DFT results

Crystal, Space group, Method, CBM Rashba splitting parameter calculated with r²SCAN [eV Å], r2SCAN VBM valley splitting [meV]
KTaO3, Pm-3m, r2SCAN with spin-orbit coupling, 0.00, 0.000